Relaxed structures from a DFT study of interstitial N at the 30° Shockley partial in C (Fd-3m)

They can include metastable forms and reference structures, such as a clean host or a free molecule. Learned potentials proposed many of the starting structures, and made any amorphous part.

The defect in the dipole's cell (C576N, net moment 1 μB), relaxed in r2SCAN:
577
Lattice="13.4648 -12.3769 0.6472 12.7765 12.3769 -0.4994 0 0 10.0687" pbc="T T T"
C 7.855 5.912 -0.187
C 10.814 3.849 -0.061
C 16.62 4.384 -0.066
C 12.256 5.907 -0.059
C 16.609 5.916 -0.08
C 9.328 6.422 -0.123
C 13.71 6.421 -0.052
C 18.053 6.437 -0.12
C 9.341 7.97 -0.118
C 10.814 8.483 -0.058
C 9.403 1.781 -0.025
C 13.778 1.799 0.016
C 10.849 2.308 -0.018
C 15.214 2.32 -0.003
C 15.181 3.86 -0.038
C 12.267 4.366 -0.046
C 13.717 7.961 -0.04
C 15.168 8.472 -0.046
C 10.85 10.03 -0.017
C 15.19 10.011 -0.011
C 12.323 10.545 0.02
C 8.116 -0.292 0.134
C 12.401 -0.263 0.088
C 9.509 0.237 0.077
C 13.835 0.255 0.07
C 8.142 -1.852 0.208
C 6.735 -3.938 0.317
C 6.734 -2.453 0.305
C 19.839 -2.307 0.316
C 21.518 -0.514 0.278
C 5.278 -4.425 0.378
C 19.838 -3.861 0.358
C 21.362 -1.929 0.398
C 3.849 -1.858 0.467
C 3.882 -0.281 0.558
C 2.501 0.251 0.62
C 2.626 1.815 0.74
C 25.865 -0.263 0.76
C 24.436 0.27 0.783
C 4.128 2.316 0.802
C 4.159 3.861 0.861
C 21.657 2.373 1.036
C 21.681 3.908 1.024
C 5.642 4.356 0.973
C 7.119 6.441 1.035
C 8.607 3.84 1.133
C 18.784 4.423 1.129
C 18.78 5.939 1.116
C 6.025 -0.435 1.201
C 7.182 1.744 1.153
C 20.193 1.954 1.203
C 8.639 2.293 1.184
C 17.375 2.344 1.222
C 13.004 3.853 1.224
C 17.35 3.882 1.184
C 10.07 4.362 1.173
C 14.449 4.37 1.218
C 10.061 5.909 1.157
C 14.437 5.908 1.205
C 11.525 6.423 1.191
C 15.883 6.424 1.188
C 11.534 7.969 1.204
C 15.887 7.956 1.194
C 12.997 8.48 1.226
C 14.582 -0.257 1.337
C 11.66 0.25 1.335
C 16.013 0.267 1.317
C 11.595 1.793 1.267
C 15.95 1.811 1.26
C 13.038 2.312 1.26
C 13.029 10.024 1.266
C 14.488 10.538 1.273
C 11.739 -10.539 1.388
C 13.201 -10.027 1.388
C 13.237 -8.483 1.432
C 14.701 -7.974 1.447
C 13.237 -3.858 1.443
C 13.204 -2.318 1.41
C 10.29 -1.815 1.42
C 14.648 -1.8 1.402
C 10.229 -0.272 1.361
C 18.893 -0.205 1.376
N 21.312 -0.003 1.434
C 7.346 0.203 1.351
C 10.349 -7.958 1.48
C 10.353 -6.425 1.487
C 14.713 -6.43 1.466
C 11.801 -5.911 1.464
C 16.177 -5.92 1.495
C 11.79 -4.374 1.454
C 16.17 -4.371 1.485
C 8.887 -3.879 1.5
C 17.635 -3.851 1.522
C 8.862 -2.343 1.467
C 17.613 -2.3 1.477
C 19.088 -1.752 1.509
C 19.116 -6.456 1.613
C 7.455 -5.931 1.569
C 7.45 -4.412 1.561
C 6.008 -1.907 1.551
C 20.59 -4.369 1.671
C 4.555 -3.913 1.659
C 4.571 -2.391 1.672
C 20.12 0.529 1.737
C 22.072 -3.869 1.772
C 22.095 -2.311 1.799
C 4.736 0.214 1.792
C 23.579 -1.804 1.886
C 1.778 -0.271 1.858
C 0.357 0.26 1.893
C 23.681 -0.232 2.029
C 4.863 1.765 2.056
C 22.323 0.405 2.275
C 22.391 1.925 2.276
C 6.385 2.246 2.3
C 6.384 3.821 2.281
C 20.955 4.437 2.313
C 7.855 5.916 2.33
C 19.48 2.506 2.426
C 19.489 3.973 2.389
C 7.858 4.352 2.35
C 16.61 5.918 2.437
C 9.326 6.429 2.393
C 18.054 6.44 2.398
C 9.335 7.985 2.404
C 9.395 1.78 2.494
C 13.779 1.8 2.532
C 18.081 1.865 2.494
C 10.846 2.305 2.5
C 15.213 2.321 2.514
C 10.812 3.848 2.456
C 15.182 3.861 2.479
C 12.267 4.365 2.47
C 16.62 4.386 2.452
C 12.255 5.908 2.456
C 13.71 6.422 2.464
C 13.719 7.963 2.475
C 10.808 8.492 2.457
C 15.173 8.475 2.47
C 10.837 10.042 2.502
C 15.203 10.016 2.502
C 12.315 10.549 2.536
C 13.908 -10.549 2.63
C 12.407 -0.262 2.603
C 16.716 -0.241 2.609
C 9.47 0.239 2.607
C 13.84 0.257 2.586
C 18.095 0.287 2.577
C 11.05 -9.986 2.693
C 15.383 -10.035 2.653
C 11.075 -8.459 2.719
C 15.422 -8.492 2.705
C 12.523 -7.957 2.704
C 12.53 -6.421 2.718
C 13.984 -5.911 2.72
C 9.618 -4.383 2.747
C 13.973 -4.371 2.711
C 11.058 -3.862 2.713
C 15.427 -3.857 2.722
C 11.028 -2.324 2.68
C 15.392 -2.316 2.684
C 8.12 -1.834 2.729
C 12.464 -1.805 2.657
C 16.839 -1.788 2.692
C 8.025 -0.301 2.662
C 16.898 -7.989 2.753
C 8.183 -6.427 2.805
C 16.911 -6.436 2.771
C 9.628 -5.912 2.76
C 18.383 -5.925 2.835
C 18.383 -4.36 2.819
C 6.716 -3.895 2.838
C 6.701 -2.351 2.826
C 5.275 -4.415 2.896
C 19.86 -3.829 2.884
C 19.865 -2.248 2.866
C 3.884 -1.857 2.98
C 21.388 -1.75 3.087
C 3.988 -0.301 3.061
C 2.549 0.246 3.118
C 25.857 -0.26 3.278
C 24.435 0.278 3.318
C 20.212 0.499 3.319
C 2.639 1.811 3.25
C 4.133 2.309 3.313
C 4.163 3.86 3.374
C 21.559 -0.163 3.451
C 21.667 2.447 3.546
C 5.644 4.356 3.488
C 20.23 1.967 3.622
C 21.68 3.948 3.553
C 18.776 5.948 3.647
C 7.12 6.444 3.551
C 7.161 1.736 3.679
C 8.632 2.287 3.703
C 17.364 2.351 3.749
C 8.603 3.837 3.65
C 13.004 3.853 3.74
C 17.344 3.889 3.711
C 10.069 4.36 3.688
C 14.448 4.371 3.734
C 18.777 4.439 3.664
C 10.061 5.908 3.671
C 14.436 5.908 3.721
C 11.525 6.422 3.705
C 15.882 6.424 3.706
C 11.536 7.968 3.717
C 15.886 7.955 3.712
C 13 8.479 3.739
C 18.931 -0.189 3.821
C 11.664 0.251 3.844
C 15.994 0.267 3.848
C 11.597 1.793 3.782
C 15.941 1.814 3.786
C 13.038 2.312 3.777
C 13.033 10.023 3.777
C 14.493 10.538 3.783
C 11.746 -10.529 3.914
C 13.205 -10.023 3.909
C 13.202 -2.317 3.928
C 10.291 -1.814 3.932
C 14.644 -1.8 3.922
C 10.236 -0.271 3.869
C 14.572 -0.256 3.866
C 7.271 0.201 3.935
C 13.239 -8.479 3.951
C 14.702 -7.971 3.965
C 10.352 -7.94 4.001
C 10.356 -6.415 4.007
C 14.714 -6.427 3.983
C 11.803 -5.906 3.983
C 16.178 -5.917 4.012
C 11.79 -4.371 3.973
C 16.171 -4.368 4.002
C 8.887 -3.878 4.012
C 13.236 -3.857 3.961
C 17.636 -3.845 4.039
C 8.864 -2.343 3.978
C 17.607 -2.292 3.995
C 19.076 -1.735 4.022
C 19.118 -6.454 4.129
C 7.454 -5.926 4.082
C 7.45 -4.41 4.07
C 20.594 -4.363 4.19
C 4.551 -3.916 4.182
C 4.561 -2.398 4.207
C 5.983 -1.904 4.161
C 22.074 -3.867 4.296
C 22.104 -2.312 4.35
C 23.597 -1.811 4.423
C 1.794 -0.272 4.36
C 4.659 0.22 4.374
C 0.374 0.259 4.395
C 5.97 -0.432 4.523
C 23.691 -0.242 4.57
C 4.843 1.774 4.584
C 22.249 0.318 4.684
C 22.354 1.881 4.751
C 6.377 2.257 4.82
C 6.381 3.824 4.799
C 20.956 4.44 4.834
C 7.856 5.913 4.845
C 19.523 2.389 4.922
C 19.51 3.923 4.9
C 7.857 4.351 4.866
C 9.329 6.423 4.907
C 18.051 6.443 4.919
C 9.342 7.974 4.916
C 9.403 1.78 5.008
C 18.109 1.844 5.001
C 10.85 2.307 5.015
C 15.208 2.322 5.034
C 10.814 3.847 4.971
C 15.179 3.862 4.998
C 12.268 4.365 4.986
C 16.616 4.389 4.972
C 12.257 5.906 4.972
C 16.607 5.919 4.956
C 13.711 6.421 4.981
C 13.719 7.96 4.991
C 10.818 8.482 4.972
C 15.169 8.472 4.987
C 10.859 10.026 5.018
C 15.193 10.01 5.02
C 13.918 -10.549 5.142
C 12.399 -0.262 5.123
C 16.759 -0.241 5.113
C 9.509 0.236 5.111
C 13.83 0.256 5.107
C 18.193 0.302 5.072
C 13.775 1.8 5.052
C 12.333 10.543 5.05
C 11.037 -10.008 5.204
C 15.389 -10.036 5.167
C 11.067 -8.468 5.237
C 15.425 -8.492 5.22
C 12.521 -7.962 5.222
C 12.529 -6.423 5.236
C 13.984 -5.912 5.237
C 13.973 -4.371 5.228
C 11.056 -3.861 5.232
C 15.428 -3.856 5.239
C 11.024 -2.323 5.198
C 15.393 -2.313 5.201
C 8.142 -1.852 5.243
C 12.46 -1.804 5.175
C 16.843 -1.786 5.208
C 8.117 -0.292 5.168
C 16.9 -7.991 5.268
C 8.178 -6.42 5.328
C 16.912 -6.438 5.287
C 9.627 -5.909 5.28
C 9.615 -4.38 5.266
C 18.381 -4.362 5.335
C 6.734 -2.452 5.34
C 18.382 -5.927 5.351
C 5.277 -4.422 5.415
C 6.735 -3.937 5.353
C 19.854 -3.832 5.399
C 19.853 -2.252 5.383
C 3.851 -1.858 5.499
C 21.378 -1.773 5.61
C 3.886 -0.281 5.589
C 2.507 0.251 5.65
C 25.888 -0.264 5.782
C 24.474 0.265 5.816
C 2.63 1.815 5.773
C 4.129 2.316 5.835
C 21.51 -0.21 5.901
C 4.16 3.862 5.894
C 5.643 4.355 6.006
C 21.667 2.405 6.05
C 21.68 3.926 6.063
C 7.12 6.437 6.065
C 6.025 -0.435 6.236
C 7.183 1.743 6.187
C 20.228 1.92 6.176
C 8.639 2.292 6.218
C 8.607 3.837 6.166
C 17.348 3.884 6.222
C 10.072 4.357 6.203
C 18.783 4.426 6.169
C 10.065 5.899 6.185
C 14.437 5.909 6.24
C 18.778 5.942 6.158
C 11.529 6.417 6.221
C 15.883 6.425 6.224
C 11.542 7.96 6.233
C 15.887 7.957 6.229
C 11.595 1.793 6.302
C 15.948 1.813 6.297
C 13.037 2.312 6.296
C 17.374 2.346 6.258
C 13.003 3.853 6.259
C 14.448 4.371 6.253
C 13.004 8.475 6.257
C 13.041 10.018 6.296
C 14.496 10.536 6.304
C 11.755 -10.539 6.42
C 13.21 -10.026 6.42
C 13.202 -2.317 6.445
C 14.645 -1.8 6.438
C 10.229 -0.272 6.397
C 14.579 -0.256 6.376
C 18.891 -0.205 6.364
C 7.346 0.203 6.385
C 11.66 0.251 6.371
C 16.008 0.268 6.355
C 13.241 -8.482 6.466
C 10.351 -7.951 6.517
C 14.703 -7.973 6.481
C 10.354 -6.421 6.524
C 14.713 -6.429 6.5
C 11.802 -5.909 6.5
C 16.177 -5.92 6.529
C 11.79 -4.372 6.49
C 16.169 -4.372 6.518
C 8.886 -3.878 6.537
C 13.236 -3.858 6.478
C 8.862 -2.342 6.502
C 17.6 -2.302 6.511
C 10.289 -1.814 6.455
C 19.058 -1.754 6.54
C 20.215 0.44 6.5
C 19.117 -6.457 6.646
C 7.454 -5.926 6.609
C 7.449 -4.41 6.599
C 17.632 -3.851 6.555
C 6.008 -1.906 6.586
C 20.596 -4.375 6.701
C 4.555 -3.912 6.695
C 4.571 -2.39 6.707
C 22.083 -3.888 6.8
C 22.117 -2.343 6.844
C 4.736 0.214 6.826
C 23.622 -1.831 6.924
C 1.791 -0.272 6.888
C 0.381 0.257 6.919
C 23.757 -0.263 7.04
C 22.373 0.269 7.079
C 4.863 1.764 7.09
C 22.395 1.854 7.234
C 6.384 2.245 7.334
C 6.383 3.818 7.315
C 20.959 4.428 7.346
C 19.507 2.45 7.427
C 19.503 3.94 7.412
C 7.857 4.347 7.383
C 7.856 5.906 7.361
C 9.333 6.409 7.418
C 18.055 6.438 7.435
C 9.349 7.944 7.422
C 9.394 1.779 7.529
C 18.1 1.849 7.516
C 10.846 2.305 7.535
C 10.813 3.846 7.49
C 15.182 3.861 7.515
C 12.267 4.364 7.505
C 16.622 4.384 7.488
C 12.257 5.906 7.491
C 16.61 5.917 7.473
C 13.711 6.421 7.499
C 13.721 7.962 7.51
C 10.822 8.47 7.486
C 15.174 8.474 7.505
C 10.867 10.012 7.529
C 15.205 10.016 7.537
C 12.408 -0.262 7.64
C 16.736 -0.244 7.637
C 9.47 0.239 7.642
C 13.841 0.256 7.623
C 18.131 0.285 7.587
C 13.78 1.799 7.569
C 15.215 2.32 7.55
C 12.336 10.538 7.565
C 13.918 -10.551 7.661
C 11.052 -10.016 7.709
C 15.387 -10.036 7.687
C 15.424 -8.493 7.739
C 12.522 -7.965 7.737
C 13.972 -4.373 7.746
C 11.058 -3.863 7.749
C 11.028 -2.324 7.716
C 15.391 -2.316 7.719
C 12.464 -1.805 7.692
C 16.838 -1.791 7.726
C 8.025 -0.301 7.696
C 11.071 -8.474 7.75
C 16.898 -7.991 7.787
C 8.183 -6.432 7.843
C 12.529 -6.425 7.752
C 16.91 -6.439 7.805
C 9.628 -5.914 7.796
C 13.983 -5.914 7.754
C 9.618 -4.384 7.783
C 18.38 -4.369 7.849
C 15.426 -3.859 7.756
C 8.119 -1.833 7.765
C 18.381 -5.931 7.868
C 5.275 -4.415 7.933
C 6.715 -3.894 7.874
C 19.856 -3.847 7.909
C 6.7 -2.351 7.862
C 19.862 -2.277 7.883
C 3.885 -1.857 8.016
C 21.412 -1.818 8.072
C 3.989 -0.301 8.097
C 21.633 -0.249 8.242
C 2.55 0.245 8.153
C 20.298 0.414 8.199
C 25.892 -0.268 8.298
C 24.491 0.255 8.321
C 2.639 1.809 8.285
C 4.133 2.307 8.348
C 4.162 3.857 8.409
C 21.683 2.382 8.544
C 5.642 4.351 8.522
C 20.268 1.887 8.6
C 21.688 3.909 8.572
C 7.118 6.43 8.582
C 7.16 1.736 8.714
C 8.631 2.286 8.738
C 8.603 3.836 8.686
C 17.352 3.879 8.742
C 10.07 4.358 8.724
C 18.788 4.415 8.69
C 10.063 5.903 8.707
C 18.781 5.935 8.678
C 11.527 6.419 8.742
C 15.882 6.423 8.741
C 15.885 7.954 8.748
C 18.993 -0.218 8.813
C 11.597 1.793 8.817
C 15.952 1.81 8.818
C 13.039 2.312 8.812
C 17.379 2.34 8.778
C 13.004 3.853 8.776
C 14.449 4.37 8.77
C 14.437 5.908 8.757
C 11.539 7.963 8.754
C 13.001 8.477 8.776
C 13.037 10.021 8.814
C 14.494 10.537 8.821
C 11.754 -10.548 8.936
C 13.207 -10.027 8.939
C 10.236 -0.271 8.904
C 14.582 -0.257 8.9
C 11.664 0.25 8.879
C 16.013 0.265 8.88
C 13.239 -8.485 8.984
C 10.352 -7.958 9.03
C 14.701 -7.974 8.999
C 10.355 -6.425 9.04
C 14.712 -6.43 9.017
C 11.802 -5.912 9.017
C 16.177 -5.921 9.046
C 11.79 -4.374 9.007
C 16.17 -4.372 9.035
C 8.887 -3.88 9.047
C 13.236 -3.859 8.996
C 8.863 -2.344 9.013
C 13.203 -2.318 8.963
C 17.609 -2.301 9.021
C 10.291 -1.815 8.966
C 14.647 -1.801 8.957
C 19.081 -1.764 9.04
C 7.27 0.201 8.97
C 7.456 -5.933 9.115
C 7.45 -4.414 9.105
C 17.634 -3.854 9.07
C 19.115 -6.462 9.162
C 20.591 -4.391 9.214
C 4.551 -3.916 9.217
C 4.561 -2.398 9.243
C 5.982 -1.904 9.197
C 22.089 -3.927 9.293
C 22.123 -2.426 9.305
C 23.624 -1.85 9.428
C 1.792 -0.272 9.401
C 4.657 0.219 9.41
C 0.371 0.257 9.433
C 23.757 -0.279 9.528
C 22.365 0.223 9.482
C 5.969 -0.432 9.559
C 4.842 1.774 9.62
C 22.36 1.808 9.755
C 6.38 3.823 9.834
C 6.377 2.257 9.856
C 19.522 3.896 9.923
C 7.857 4.351 9.902
C 20.962 4.413 9.859
C 18.124 1.83 10.031
C 19.536 2.347 9.954
C 16.786 -0.246 10.143
C 18.242 0.297 10.103
C 13.914 -10.551 10.178
C 11.031 -10.031 10.228
C 15.386 -10.038 10.203
C 11.025 -2.324 10.232
C 15.399 -2.313 10.236
C 12.461 -1.805 10.209
C 16.856 -1.788 10.241
C 11.061 -8.483 10.267
C 15.423 -8.495 10.255
C 12.517 -7.97 10.254
C 16.897 -7.994 10.303
C 12.527 -6.427 10.269
C 16.909 -6.443 10.322
C 9.627 -5.917 10.311
C 13.983 -5.915 10.271
C 9.615 -4.384 10.299
C 13.973 -4.372 10.263
C 11.056 -3.863 10.265
C 15.43 -3.857 10.273
C 8.181 -6.435 10.357
C 18.377 -5.936 10.385
C 18.375 -4.379 10.367
